CoSi2 [Fm-3m, No. 225], freestanding NW (wire axis ∥ [110], D = 0.87 nm), 18 atoms per unit cell, composition Co6Si12 | DFT (r2SCAN) | share of the bulk's bonds lost in the ideal cut (bonds of up to 2.76 Å) 26 % | share of undercoordinated atoms in the ideal cut 78 %
hexagonal GeO2, V_Ge defect, charge 0, atom: O with 2 O at 1.42 to 1.48 Å, part of the defect | PBEsol ΔSCF on r²SCAN geometries (remark: such values missed their lab check) | core-level O 1s binding-energy shift (relative to the perfect crystal) 3.20 eV
a-HfO2 with an OH site density of 6.7 sites/nm², MoO2Cl2 adsorbed on a full inhibitor layer of butylphosphonic acid (bound by BuPO3H2 + OH* → PC4H10O3* + H2O; 3.3 per nm²), 1.19 nm² periodic slab, gas held at 10 Pa | transition-state theory on ωB97M-V//r²SCAN+rVV10 (remark: not checked against measurements; one patch of a glass that a learned potential made; the reference layer relaxed to a lower form; with estimated vibrations) | log10 of the equilibrium fractional coverage by the intact molecule, ignoring reactions (400 °C) -8.0
pristine (100) surface of TiN, reaction Mo(PhEt)2 → Mo(PhEt)* + PhEt* (Mo(PhEt)2 = bis(ethylbenzene)molybdenum) at a full inhibitor layer of bis(dimethylamino)dimethylsilane (bound by SiMe2(NMe2)2 → SiC4H12N* + C2H6N*; 1.1 per nm²), less one molecule per cell,, 1.78 nm² periodic slab, gas held at 10 Pa | transition-state theory on rev-vdW-DF2//r²SCAN+rVV10 (remark: not checked against measurements; from a constrained structure, not a true saddle; with estimated vibrations) | log10 of the reverse rate constant in s⁻¹ (250 °C) 3.0
zinc-blende InP, B_In defect, charge 0, Td symmetry, local vibrational mode: the 2nd highest of 2, 3-fold degenerate, in a phonon gap | PBEsol at r²SCAN's lattice (remark: its lab check passed, but had no case like this) | harmonic wavenumber (64-site cell, one k-point) 220 cm-1
interstitial C atom beneath the Rh(111) surface, C coverage of 1.8 atoms/nm², most favorable site 2.15 to 4.3 Å beneath the surface | r²SCAN+rVV10 on rescaled rev-vdW-DF2 geometries (remark: the same calculation in rev-vdW-DF2 missed its lab check on pure metals; the slab may have a lower magnetic state) | absorption energy (C taken from gaseous CH4 minus 2 H2, negative if exothermic) 2.29 eV | energy relative to C on the surface 0.81 eV
In-Ga-Zn oxide (amorphous, 1:3:2 metal atomic ratio), O atom (bonded to 3 Ga; 2.63 Å from the defect) at interstitial H (charge -1; as a hydroxyl; nearest metals Zn at 2.4 Å, In at 2.7 Å, Ga at 2.7 Å, Zn at 2.7 Å and In at 2.8 Å) | LAK on r²SCAN geometries (remark: such values missed their lab check; a learned potential made the glass; metals trap two of the electrons, and in HSE06 such forms are almost never as stable as charge +1; includes a lasting rearrangement of the glass) | quadrupole coupling C_Q of ¹⁷O 5.18 MHz
bare W(110), reaction [C5H7O2]* + HfCl4 → Cl* + [C5H7O2]HfCl3* at a full inhibitor layer of acetylacetone (enol) (bound by Hacac → C5H7O2* + ½ H2; 2.7 per nm²), 1.48 nm² cell | r²SCAN+rVV10 (remark: an unconfirmed saddle) | reacting Hf-O distance at the transition state 3.33 Å | reacting Hf-Cl distance at the transition state 2.39 Å | reacting Cl-W distance at the transition state 2.74 Å
HCl adsorbate on the Co/Si-terminated CoSi(100) facet | r²SCAN+rVV10//rev-vdW-DF2 (remark: the same calculation in rev-vdW-DF2 missed its lab check on binding energies; the slab's lower magnetic state isn't used) | harmonic free energy of adsorption at 10 Pa (200 °C) 0.45 eV | harmonic free energy of adsorption at 10 Pa (300 °C) 0.65 eV | harmonic free energy of adsorption at 10 Pa (400 °C) 0.85 eV
gas-phase reaction WF4 → WF3 + F | ωB97M-V//PBE0-D3(BJ) | reaction enthalpy at 298 K 519.1 kJ/mol
the reaction NH2* → NH* + H* on Si-terminated NiSi2(111) | RPBE//rev-vdW-DF2 (remark: not checked against measurements) | reaction energy (each species adsorbed separately) 1.01 eV
TaSi2 [P6222, No. 180], vacancy-assisted Cu migration, occupying the Ta lattice site, associated with a missing Ta atom | RPBE on r²SCAN geometries (remark: not checked against measurements) | solute-vacancy binding energy (positive if they attract) 0.11 eV
two-atom system of uncharged B and Tl in free space, lowest electronic state found, relative to the separated-atom limit | scalar-relativistic PBE0 (remark: not checked against measurements; lacks spin-orbit coupling, which matters here) | interaction energy (1.4 Å apart) 8.565 eV | interaction energy (1.5 Å apart) 4.910 eV | interaction energy (1.6 Å apart) 2.457 eV | interaction energy (1.8 Å apart) -0.234 eV | interaction energy (2 Å apart) -1.298 eV
interfacial Ta in the Rh(111)/SiO2(0001) coincidence interface (crystalline SiO2, α-quartz structure, O-terminated), solute coverage 1 atom per 0.81 nm², 13:4 coincidence cell, 13.9° rotation, SiO2 strained -1.5% and -1.5% | RPBE (remark: not checked against measurements; an idealized interface, with no sites tried inside the SiO2) | segregation energy from a substitutional site in bulk Rh (negative if bound) (most stable site) -1.77 eV
gas-phase dissociative ionization e⁻ + Ir(acac)2 → Ir(acac)⁺ + acac + 2 e⁻, acac: acetylacetonato | B2GP-PLYP-D3(BJ)//ωB97X-D3(BJ) (remark: not checked against measurements) | thermochemical threshold energy at 0 K 12.08 eV
Al3Sc [Pm-3m], Ta on Sc's site at the superlattice intrinsic stacking fault on (111), with a shift of 1/3[-1-12] | PBEsol on r²SCAN geometries (remark: not checked against measurements; the reference site may not be converged) | segregation energy (on the site nearest the fault plane, negative if bound) 0.035 eV | segregation energy (on the lowest site near the fault, negative if bound) -0.052 eV